We ran HSE06 ΔSCF on r²SCAN geometries on Si(C)–Be(C) in carbon (Fd-3m) (charge 0, atom: Be with 6 C at 1.62 to 1.95 Å and 1 Si at 1.95 Å, part of the defect) (remark: such values missed their lab check, which had only other elements; one k-point can split like atoms by about 0.3 eV) and found that its Be 1s core-level shift with respect to Be_C in the -2 charge state is 6.80 eV.
When the surface reaction Ir(CH₂CHCH₂)₃(ads) → Ir(CH₂CHCH₂)₂(ads) + CH₂CHCH₂(ads) on CO-covered Ir(111) (5.6 CO per nm²) (A = 1.61 nm²) is calculated with optB88-vdW//rev-vdW-DF2 (remark: the same calculation in rev-vdW-DF2 missed its lab check on clean surfaces' barriers; the barrier may be too high, as the path starts above the reactants' lowest state; any barrier to entering the layer is left out; no saddle was found on the path), the E_max of the proposed path vs. gas-phase reactant is -0.78 eV.